Computed values

HISS + transition-state theory with r2SCAN prefactors predicts that H_i in a-In-Ga-O (In:Ga = 1:2) (180-atom sample no. 2) (remark: a learned potential made the glass; the activation energy is too high, to judge by measurements) has a log10 of the defect diffusion coefficient in cm²/s for charge state +1 at 100 °C of -17.1, a log10 of the defect diffusion coefficient in cm²/s for charge state +1 at 200 °C of -13.7, a log10 of the defect diffusion coefficient in cm²/s for charge state +1 at 300 °C of -11.6 and a log10 of the defect diffusion coefficient in cm²/s for charge state +1 at 400 °C of -10.1.

DFT-PBEsol gives a single Pb adatom on Hf(0001) (remark: the same calculation in r2SCAN+rVV10 missed its lab check on barriers) a lowest hopping diffusion barrier of 0.134 eV.

r2SCAN on r2SCAN+rVV10 geometries predicts that a Cl atom (in Cl4Si2; bonded to Si; accepting an H bond from O; one of 3 alike) of the adsorbed product of the step O-H* + O-Si(SiCl3)Cl2* → (O)2Si(SiCl3)Cl* + HCl (earlier: Si2Cl6 binds at O-H and loses Cl as HCl; SiCl3 = trichlorosilyl) on hydroxylated (0001) surface of α-Al₂O₃ with a bridging OH density of 15.3 nm⁻² (coverage 0.73 per nm²) (remark: the product may have lower forms) has a Bader charge on Cl in the ground state of -0.74 e, a QTAIM charge of Cl in the presence of the core hole, including the hole's charge of 0.00 e, a ΔN_Bader of the adsorbate (core-hole state minus ground state, overestimates charge transfer) of 0.12 and a spread of initial-state Cl 2p3/2 binding-energy shifts over like sites (maximum minus minimum) of 0.40 eV.

PBEsol on HSE06 geometries gives a N–N defect pair (N_O–N_O) in sinoite (Si₂N₂O) (charge +1, spin 1/2, about Cs symmetry, nucleus: Si with 4 N at 1.69 to 1.84 Å, 2.7 Å from the atom with the most spin, mean of 2 alike) a net unpaired spin inside the atomic Voronoi polyhedron of 0.011 electrons.

ωB97M-V/SMD//B3LYP-D4 with no outer waters gives [WF₅(OH)]− in water (octahedral, doublet) a lowest W–F Wiberg bond index of 0.54, a largest WBI among the W–F bonds of 0.72 and a Wiberg index for the tungsten–hydroxide bond of 0.87.

LAK on r2SCAN geometries gives an In atom (bonded to 5 O at 2.03 to 2.29 Å) in amorphous indium-zinc oxide (5:1 In:Zn) (defect-free, quenched sample 3) (remark: such values missed their lab check, which had only other elements; a learned potential made the glass) a nuclear quadrupole interaction constant C_Q(¹¹⁵In) of -404 MHz.

rev-vdW-DF2 predicts that the band of the scissor of SH2 bonded to Zn (2 modes per cell) at the reacting site after the step S-H* + HfCl4 → S-HfCl3* + HCl on H₂S/zb-ZnS(110) (one molecule per top-layer Zn, 1/3 dissociated into SH and H) (1.2 nm² cell) (remark: the product may have lower forms) has a harmonic vibrational frequency (intensity-weighted average) of 1120 1/cm.

r2SCAN ΔSCF on HSE06 geometries predicts that an O atom (bonded to 1 H at 0.96 Å, 1 Zn at 2.15 Å and 2 In at 2.24 to 2.35 Å; bonded to the added H; 4.9 Å into the amorphous InGaZnO4 from the interface) at a Ga vacancy with added 2 H (charge -1; 4.0 Å into the amorphous InGaZnO4 from the interface) in a stack of bilayer of a-HfO₂ on top of a-InGaZnO₄ (remark: atoms' shifts narrowly missed their lab check; one small model of the interface; includes a wider rearrangement of the stack; the passivant doesn't stay bonded at the defect) has an O 1s BE shift (reference: mean peak position inside the amorphous InGaZnO₄, defect absent) of 1.74 eV.

PBEsol on HSE06 geometries predicts that Ta on Hf's site next to interstitial H in HfO2 (space group Pca21) (charge -3, spin 1/2, about C1 symmetry, nucleus: O with 3 Hf at 2.10 to 2.24 Å and 1 Ta at 2.33 Å, 2.33 Å from the atom with the most spin) (remark: the electron may be partly the host's own) has a ¹⁷O Fermi contact term of -8.47 MHz, an anisotropic ¹⁷O hyperfine coupling constant b (A∥ = a + 2b) of -3.37 MHz and a net unpaired spin inside the atomic Voronoi polyhedron of 0.039 electrons.

rev-vdW-DF2 gives substitutional Rh at the Ti site 1.1 Å below the Si/Ti-terminated Ti₅Si₃(0001) surface a height h of Rh above the top atoms of the bare surface of -1.26 Å, an off-center displacement of Rh of 0.13 Å, a minimum Rh–Si interatomic distance of 2.46 Å, a minimum Rh–Ti interatomic distance of 2.57 Å, a net Bader charge of Rh of -1.01 e and a max. host atom displacement of 0.21 Å.

DFT (r2SCAN) predicts that an Al–Y defect pair (Al_Zr–Y_Hf) in ordered Hf₀.₅Zr₀.₅O₂ (space group No. 7) (an ordered alloy, in its lowest form at each charge) (remark: not checked against measurements) has a relaxation volume in charge state -2 with the Fermi level at the valence band maximum of 5.3 Å3, a relaxation volume in charge state -2 with the Fermi level at the conduction band minimum of 1.2 Å3, a ∂E^f/∂ε_biax, (001) plane, tensile ε > 0, q = -2, EF = VBM of -69 meV/% and a strain coefficient of the formation energy for uniaxial stress along [100], tension positive, charge state q = -2, EF = VBM of -4 meV/%.

PBE0-D3(BJ)/SMD//B3LYP-D4 predicts that the aqueous-phase oxidation of Si(SiH₃)(OH)₂-SiH₃ (a model cluster for silicon) by ClO⁻ at the Si-Si bond (3 further explicit waters, etchant at 1 mol/L, one-step oxidation) (remark: this method missed its lab check; only the oxidant's O transfer was searched, and its Cl transfer may be much faster) has a ΔG‡ at 25 °C (maximum rise in G from the reactants or any prior minimum) of 45.9 kJ/mol and a decadic logarithm of the Eyring–Polanyi rate per bond in s⁻¹ at 25 °C with etchant at 1 mol dm⁻³ of 4.7.

DFT (r2SCAN) gives Be on Ti's site in amorphous TiN (mean over sites) (remark: a learned potential made the glass) a Be magnetic moment of 0 Bohr magnetons and a nearest-neighbour distance from Be of 1.71 Å.

TASK on r2SCAN geometries gives heavily doped ZnSe (F-43m) with 3.12% substitution of Se by P ([P] = 6.9×10²⁰ cm⁻³) (periodic array of neutral dopants, at the undoped r2SCAN lattice, no spin-orbit coupling) (remark: the same calculation in HSE06 missed its lab check) an optical band gap widening of 0.193 eV, a hole effective mass from the plasma frequency of 0.714 m_0 and an unscreened plasma frequency of 1.15 eV.

DFT (r2SCAN) gives substitutional Ca (Ca_Zr) in Zr (space group No. 194) a local magnetic moment on Ca of 0 Bohr magnetons, a trace of the relaxation volume tensor of 6.7 Å3 and a shortest Ca-Zr interatomic distance of 3.25 Å.

r2SCAN+rVV10 predicts that the etch reaction LaF3(s) + 3 CH3SH(g) → La(SCH3)3(g) + 3 HF(g) of crystalline LaF₃ (space group P-3c1) has a total reaction energy per atom removed of 7.25 eV.

ωB97M-V with measured sublimation enthalpies gives the reaction CoCp(CO)2(g) + 1/6 (CH3)2NNH2(g) → Co(s) + CpH(g) + 1/3 HCN(g) + 2 CO(g) (remark: this method missed its lab check) a reaction enthalpy ΔH at T = 298 K of 0.23 eV.

HISS gives an O vacancy with 2 H atoms added near the interface between amorphous Al₂O₃ and β-Ga₂O₃(2̄01) (0.7 Å into the amorphous Al2O3 from interface 2) (remark: one site in one model; the passivant doesn't stay bonded at the defect; its depth differs with its charge; the same calculation in HSE06 missed its lab check) an ε(+4/+2) above the β-Ga₂O₃ valence band maximum of 3.69 eV.

ωB97M-V/C-PCM//B3LYP-D4 predicts that the aqueous cleavage of the Si-C bond of SiH-CH2 at a corner of the cage Si4(CH2)6, whose other corners bear H (a cluster model of SiC) by acid hydrolysis with H3O⁺ (3 further explicit waters, etchant at 1 mol/L, dissociative path) (remark: this method missed its lab check; the change with temperature is unreliable; probably too high, as the hydronium must stay beside the bond) has a decadic logarithm of the Eyring–Polanyi rate per bond in s⁻¹ at 80 °C with etchant at 1 mol dm⁻³ of -14.4 and a decadic logarithm of the Eyring–Polanyi rate per bond in s⁻¹ at 160 °C with etchant at 1 mol dm⁻³ of -10.9.

rev-vdW-DF2 predicts that monolayer GaSe on a polar monolayer of α-In2Se3-type Al2Se3 (1×1 on 1×1 cells, the polar layer strained to fit, the polar layer's dipole towards GaSe, which lies on its fourfold side) (remark: not checked against measurements; sensitive to the choice of valence shells) has an interlayer binding energy per unit area of 15.98 meV/Å^2 and a vdW gap d_vdW (atomic plane to atomic plane) of 3.220 Å.

r2SCAN+rVV10 predicts that the reaction Si-C + HBr → Si-Br + H-C of one molecule with one Si-C bond in organosilicate glass (SiCOH) with 25% of the bridging O atoms replaced by CH₂ (Si₃₂C₁₆O₄₈H₃₂ supercell) (at one 1.85 Å bond picked as typical, with the attacked Si bonded to 2 O and 2 C, and the leaving C to 2 H and 2 Si at angles of 110°, 110° and 111° to the bond, in the product) (remark: the glass is a bond-switching model) has a Bader charge on the attacked Si atom of 3.01 e, a partial charge (Bader) on the leaving C of -0.80 e, a net Bader charge on the reacting molecule's Br of -0.69 e and a net atomic charge of the transferred H from Bader analysis of 0.08 e.

RPBE predicts that a lone Re ad-atom on Ni(100) (remark: the same calculation in r2SCAN+rVV10 missed its lab check on barriers; the adatom is metastable, as it's lower once it enters or rearranges the surface) has a lowest hopping diffusion barrier of 1.158 eV and an adatom–surface atom exchange barrier, Eex of 0.735 eV.

DFT (r2SCAN) predicts that an additional magnesium atom in the amorphous La₂Si₂O₇ matrix (charge +2, mean over cells) (remark: not checked against measurements; a learned potential made the glass; a lower path may be missing; the glass settles at the lowest site, which raises the barrier) has an effective migration barrier over 10 Å, measured from the lowest site of 2.86 eV.

HSE06 on r2SCAN geometries predicts that anatase TiO₂ (I41/amd) doped with H on 3.12% of the O sites (1.8×10²¹ cm⁻³) (periodic array of neutral dopants, at the undoped r2SCAN lattice, no spin-orbit coupling) (remark: not checked against measurements) has an electron Fermi energy (EF − Ec) from the unperturbed host band structure at the same carrier concentration of 0.495 eV and a density of states at EF with the host bands unperturbed and EF shifted to give the same electron concentration of 7.6e+21 per eV per cm³.

DFT (r2SCAN) predicts that Ga migration by the vacancy mechanism in ScAl (space group Pm-3m) (starting from Ga on Sc's site and a vacancy of Sc, whose lowest pair has Ga moved to Al's site, rich limits set by the pure elements or spontaneous vacancies, ignoring other compounds) (remark: this method missed its lab check; the whole cell distorts, so it may depend on the cell's size; an upper bound; diffusion in real samples may be far faster) has an activation energy of diffusion with equilibrium vacancies, Sc-rich of 2.16 eV and an activation energy of diffusion with equilibrium vacancies, Al-rich of 1.18 eV.

rev-vdW-DF2 gives the reaction SiCl4* → SiCl3* + Cl* on Si-terminated C54-TiSi2(111) precovered with 3.3 (Cp) per nm² (1.82 nm² cell) (remark: this method missed its lab check on clean surfaces' barriers; the clean surface's cell may differ in width) a change in transition-state energy from the clean surface, with both energies relative to the gas of 0.43 eV.

r2SCAN+rVV10 gives a surface O atom (bonded to 2 Ti, and to B of the adsorbate; level with the adsorbate-free surface's top heavy atom) beside intact adsorbed BF3 on bare TiO₂ anatase (101) surface (coverage 0.86 per nm²) a shortest O–Ti bond of 1.89 Å, a longest O-Ti bond distance of 2.00 Å and a distance from surface O to the bonded B atom of the adsorbate of 1.48 Å.

r2SCAN+rVV10 gives the band of the wag of CH2 bonded to C and N (mixed with the umbrella of CH3 bonded to C; 2 modes per cell) at the reacting site before the step O-SiH2(NEt2)* + H2O → O-SiH2(OH)* + HNEt2 (earlier: SiH2(NEt2)2 binds at O-H and loses NEt2 as HNEt2) on a-InGaZnO₄ (6.9 OH/nm²) (1.2 nm² cell) (remark: one small patch, and a learned potential made the glass) a relative weight of the specified vibration in the band of 63 %.

r2SCAN+rVV10 + harmonic transition-state theory on rescaled rev-vdW-DF2 geometries and vibrations gives H diffusion into the Cu(100) surface (the most weakly bound atom of an adsorbed layer of 10.2 H atoms/nm² (6 per cell), with the others left on the surface, from its most stable site on the surface to that up to 2.15 Å deep, no tunneling) (remark: not checked against measurements; metastable, as a structure with another adatom moved lies lower; a lower minimum on the outer side makes the barrier from there higher; rough, as the saddle is mainly a motion of other atoms; the saddle leads to a state with another adatom moved) a log₁₀ k (T = 200 °C, k in s⁻¹) of 8.1, a log₁₀ k (T = 300 °C, k in s⁻¹) of 9.0 and a log₁₀ k (T = 400 °C, k in s⁻¹) of 9.6.

hybrid DFT (HSE06) predicts that As on Ge's site next to a vacancy of Ge in diamond-cubic Ge (space group Fd-3m) (at the measured lattice, charge 0, spin 1/2, about Cs symmetry, nucleus: As with 3 Ge at 2.48 Å, part of the defect, 3.62 Å from the atom with the most spin) (remark: probably depends on the cell's size; sensitive to the k-mesh; rough, as it's sensitive to the k-mesh; the isotropic part lacks core polarization; in a test radical the isotropic part was over 25% off the all-electron value) has a ⁷⁵As isotropic hyperfine coupling constant a_iso of 1.35 MHz and an axial hyperfine interaction parameter b for ⁷⁵As (where A∥ = a + 2b) of -0.76 MHz.

rev-vdW-DF2 gives CH2CHCH adsorbed on Si-terminated MnP-type RhSi(011) (axes b < a < c) precovered with 6.3 Cl per nm² (1.58 nm² cell) a d_min(C–Rh), adsorbate C to surface Rh of 2.08 Å, a longest carbon-hydrogen bond length in the adsorbate of 1.10 Å and a longest C–C bond in the adsorbed species of 1.48 Å.

r2SCAN+rVV10 predicts that the band of the C-C stretch of CH bonded to two C and Co (the lower in wavenumber of 2 such; one mode per cell) at the reacting site after the step CoCp(CO)2 → Co(C5H5)(CO)* + CO* on bare Mo(110) surface (1.1 nm² cell) (remark: not checked against measurements; the product may have lower forms) has an absolute IR intensity A per cell (E-field perpendicular to the surface) of 1.7 km/mol.